Computed values

At the ωB97M-V/C-PCM//B3LYP-D4 level, the rupture of the Si–Br bond of the post-halogen-etch silicon model cluster Si(SiH3)3–Br by HF(aq) (1 M etchant, 4 more waters treated explicitly, associative channel) (remark: this method missed its lab check; no saddle was found, so a constrained structure stands in for it; in ωB97M-V/SMD it lies below a neighboring minimum, so is no barrier from that side) shows a ΔG‡(TS1) vs. separated reactants (Si–F formation + H transfer, 25 °C) of 36.8 kJ mol⁻¹.
At the ωB97M-V/C-PCM//B3LYP-D4 level, the aqueous cleavage of the Si-O bond of SiH2(GeH3)-OH (a cluster model of SiGe) by F⁻ (3 further explicit waters, etchant at 1 mol/L, associative path) (remark: this method missed its lab check; no saddle was found, so a constrained structure stands in for it) shows a G(TS1) − G(separated reactants) for Si–F formation at 25 °C of 47.2 kJ mol⁻¹ and a ΔG‡ of the second TS (Si–O scission with H transfer, 25 °C) measured from the separated reactants of 90.3 kJ mol⁻¹.
According to r2SCAN-D4/SMD//B3LYP-D4, the aqueous oxidation of the Si-H bond of SiH(GeH3)(OH)-H (a cluster model of SiGe) by peracetic acid (3 further explicit waters, etchant at 1 mol/L, multistep oxidation) (remark: this method missed its lab check; in ωB97M-V/SMD it lies below a neighboring minimum, so is no barrier from that side) has a Gibbs energy change at 25 °C on going from the separated reactants to transition state 1 (Si-O formation accompanied by 2 H transfers) of 53.0 kJ mol⁻¹ and a free energy at 25 °C of the second activated complex (2 hydrogen transfers) relative to the sum of the individual reactant free energies of 47.8 kJ mol⁻¹.
At the LC-ωPBE-D3(BJ)/SMD//B3LYP-D4 level, the hydrolysis of the Ge-Ge bond in GeH2(GeH3)-GeH3 (a cluster model of germanium) in aqueous solution (direct reaction in pure water with 6 more waters included explicitly, no intermediate adduct) (remark: this method missed its lab check; no saddle was found, so a constrained structure stands in for it) shows a ΔG‡ of the first step (concerted Ge–O formation and Ge–Ge cleavage) measured from the separated reactants at 25 °C of 173.4 kJ mol⁻¹.
According to ωB97M-V/SMD//B3LYP-D4, aqueous-phase oxidation by H2O2 of the Si-H bond in silicon modeled as a SiH(SiH3)(OH)-H cluster (with 3 extra water molecules treated explicitly, 1 mol L⁻¹ etchant, oxidation via a multistep mechanism) (remark: this method missed its lab check; in ωB97M-V/SMD it lies below a neighboring minimum, so is no barrier from that side) has a ΔG‡(TS1) vs. separated reactants (Si–O formation + H transfer, 25 °C) of 71.5 kJ mol⁻¹.
At the PBE0-D3(BJ)/SMD//B3LYP-D4 level, the aqueous cleavage of the Si-O bond of SiF3-OSiH3 (a cluster model of SiO2) by F⁻ (4 further explicit waters, etchant at 1 mol/L, associative path) (remark: this method missed its lab check; no saddle was found, so a constrained structure stands in for it) shows a G(TS1) − G(separated reactants) for Si–F formation at 25 °C of 27.9 kJ mol⁻¹.
According to ωB97M-V/SMD//B3LYP-D4, HF-induced indium–nitrogen bond cleavage in [In(OH)3–NH2]⁻(aq) (a molecular model of InN under basic conditions) (pathway with the entering group first bound to the metal, at 1 M etchant with 3 more explicit waters) (remark: this method missed its lab check; includes the metal's uptake of water; the metal may hold too few waters) has a G(TS1) − G(separated reactants) for In–F formation at 25 °C of -67.2 kJ mol⁻¹ and a ΔG(separated reactants → product complex) at 25 °C of -73.2 kJ mol⁻¹.
At the r2SCAN-D4/SMD//B3LYP-D4 level, the aqueous cleavage of the Ge-O bond of Ge(GeH3)3-OGeH3 (a cluster model of germanium's native oxide) by F⁻ (1 M etchant, 3 more waters treated explicitly, associative channel) (remark: this method missed its lab check; no saddle was found, so a constrained structure stands in for it) shows a G(TS1) − G(separated reactants) for Ge–F formation at 25 °C of 67.9 kJ mol⁻¹ and a free energy of the second transition state (Ge–O bond breaking) relative to the isolated reactants at 25 °C of 77.3 kJ mol⁻¹.
According to ωB97M-V/C-PCM//B3LYP-D4, the aqueous reaction Si(OH)2F-OH + H3O⁺ (acid hydrolysis of the Si-O bond) (1 M etchant, 3 more waters treated explicitly, associative channel) (remark: this method missed its lab check; in ωB97M-V/SMD it lies below a neighboring minimum, so is no barrier from that side; probably too high, as the hydronium must stay beside the bond) has a G(TS1) − G(separated reactants) for Si–O formation at 25 °C of 65.7 kJ mol⁻¹, a free energy of the hydrogen-transfer transition state TS2 with respect to the isolated reactants at 25 °C of 65.8 kJ mol⁻¹ and a free energy of the third activated complex (H transfer) relative to the sum of the individual reactant free energies at 25 °C of 66.6 kJ mol⁻¹.
At the PBE0-D3(BJ)/SMD//B3LYP-D4 level, hydrolysis of the Ge–S bond in the GeS2 cluster model GeH2(OH)-SGeH3 by H2O in aqueous solution (3 additional explicit water molecules, pure water, associative mechanism) (remark: this method missed its lab check; in ωB97M-V/SMD it lies below a neighboring minimum, so is no barrier from that side) shows a Gibbs energy change at 25 °C on going from the separated reactants to transition state 1 (Ge-O formation accompanied by 2 H transfers) of 75.9 kJ mol⁻¹.
According to ωB97M-V/C-PCM//B3LYP-D4, the aqueous oxidation of the Si-H bond of Si(SiH3)2F-H (a cluster model of silicon) by H2O2 with NH3 (3 further explicit waters, etchant at 1 mol/L, its parts already together, multistep oxidation) (remark: this method missed its lab check; no saddle was found, so a constrained structure stands in for it) has a ΔG‡(TS1) vs. separated reactants (Si–O formation + H transfer, 25 °C) of 40.0 kJ mol⁻¹.
At the PBE0-D3(BJ)/SMD//B3LYP-D4 level, the oxidation of the Ga–P bond in the GaP cluster model Ga(OH)2(H2O)-PH2 by H2O2 in aqueous solution (with 3 extra water molecules treated explicitly, 1 mol L⁻¹ etchant, oxidation via a multistep mechanism) (remark: this method missed its lab check; includes the metal's uptake of water; the metal may hold too few waters) shows a Gibbs energy change at 25 °C on going from the separated reactants to transition state 1 (Ga-O formation accompanied by 2 H transfers) of 29.9 kJ mol⁻¹, a ΔG of the first intermediate (bond unbroken, new non-aqua ligand on the metal) vs. separated reactants at 25 °C of -2.6 kJ mol⁻¹, a free energy of the hydrogen-transfer transition state TS2 with respect to the isolated reactants at 25 °C of 53.2 kJ mol⁻¹, a ΔG(separated reactants → Int2) at 25 °C, with the bond still intact and a new ligand other than water on the metal of 24.5 kJ mol⁻¹ and a free-energy level of the third transition state relative to the separated reactants, P-O bond making with Ga-P and O-O scission and H transfer, 25 °C of 80.3 kJ mol⁻¹.